Relaxed structures from a DFT study of the recoil ejection of O from the surface of bare rutile TiO2(110)

They can include metastable forms, forms that only their symmetry keeps from distorting, and reference structures, such as a clean host or a free molecule. Many lattices were held, and may come from another functional. Learned potentials proposed many of the starting structures, and made any amorphous part.

A slab (12 H, 78 O and 36 Ti atoms), relaxed in r2SCAN with the first 54 atoms held:
126
Lattice="10.9719 0 0 3.3121 10.4601 0 0 0 24.1" pbc="T T F"
H 0.693 0.504 2
H 3.074 2.247 2
H 5.455 3.991 2
H 7.835 5.734 2
H 10.216 7.477 2
H 12.597 9.221 2
H 6.201 1.511 2.433
O 2.484 1.582 2.391
O 4.865 3.325 2.391
H 8.581 3.255 2.433
H 10.962 4.998 2.433
O 7.245 5.068 2.391
H 2.371 6.741 2.433
O 9.626 6.812 2.391
H 4.751 8.485 2.433
O 12.007 8.555 2.391
H 7.132 10.228 2.433
O 3.415 10.299 2.391
O 6.676 0.872 3.001
O 9.057 2.615 3.001
O 11.438 4.358 3.001
O 2.846 6.102 3.001
O 5.227 7.845 3.001
O 7.608 9.588 3.001
Ti 0 0 4.27
Ti 5.486 0 4.27
O 9.032 0.152 4.27
O 4.321 1.591 4.27
Ti 2.381 1.743 4.27
Ti 7.867 1.743 4.27
O 11.413 1.895 4.27
O 6.701 3.335 4.27
Ti 4.761 3.487 4.27
Ti 10.247 3.487 4.27
O 2.822 3.639 4.27
O 9.082 5.078 4.27
Ti 1.656 5.23 4.27
Ti 7.142 5.23 4.27
O 5.202 5.382 4.27
O 11.463 6.821 4.27
Ti 4.037 6.973 4.27
Ti 9.523 6.973 4.27
O 7.583 7.125 4.27
O 2.871 8.565 4.27
Ti 6.417 8.717 4.27
Ti 11.903 8.717 4.27
O 9.963 8.869 4.27
O 5.252 10.308 4.27
O 6.676 0.872 5.538
O 9.057 2.615 5.538
O 11.438 4.358 5.538
O 2.846 6.102 5.538
O 5.227 7.845 5.538
O 7.608 9.588 5.538
O 2.403 1.734 6.318
O 4.783 3.477 6.318
O 7.164 5.221 6.318
O 9.545 6.964 6.318
O 11.926 8.707 6.318
O 3.334 10.45 6.318
Ti 1.24 0.83 7.487
Ti 3.621 2.574 7.487
Ti 6.001 4.317 7.487
Ti 8.382 6.061 7.487
Ti 10.763 7.804 7.487
Ti 13.143 9.547 7.487
O 8.644 0.693 7.566
O 4.741 1.028 7.575
O 11.025 2.436 7.566
O 7.122 2.771 7.575
O 2.434 4.18 7.566
O 9.503 4.515 7.575
O 4.814 5.923 7.566
O 11.884 6.258 7.575
O 7.195 7.666 7.566
O 3.292 8.001 7.575
O 9.576 9.41 7.566
O 5.673 9.744 7.575
Ti 6.714 0.834 7.694
Ti 9.095 2.578 7.694
Ti 11.476 4.321 7.694
Ti 2.885 6.064 7.695
Ti 5.265 7.808 7.695
Ti 7.646 9.551 7.694
O 2.398 1.736 8.869
O 4.779 3.479 8.869
O 7.16 5.223 8.869
O 9.54 6.966 8.869
O 11.921 8.709 8.869
O 3.329 10.453 8.869
O 9.077 2.597 9.55
O 6.696 0.854 9.55
O 11.457 4.341 9.55
O 2.866 6.084 9.55
O 5.247 7.828 9.55
O 7.628 9.571 9.55
Ti 2.401 1.73 10.675
Ti 4.782 3.473 10.675
Ti 7.162 5.217 10.675
Ti 9.543 6.96 10.675
Ti 11.924 8.704 10.675
Ti 3.332 10.447 10.675
O 9.081 0.098 11.005
O 4.309 1.619 10.999
Ti 7.885 1.729 11.038
O 11.461 1.841 11.005
O 6.69 3.363 10.999
Ti 10.266 3.472 11.038
O 2.87 3.584 11.005
O 9.071 5.106 10.999
Ti 1.675 5.216 11.038
O 5.251 5.328 11.005
O 11.451 6.849 10.999
Ti 4.056 6.959 11.038
O 7.631 7.071 11.005
O 2.86 8.593 10.999
Ti 6.436 8.702 11.038
O 10.012 8.814 11.005
O 5.241 10.336 10.999
Ti 8.817 10.445 11.038
O 6.693 0.861 12.113
O 9.073 2.604 12.113
O 11.454 4.347 12.113
O 2.863 6.091 12.113
O 5.244 7.834 12.113
O 7.624 9.578 12.113
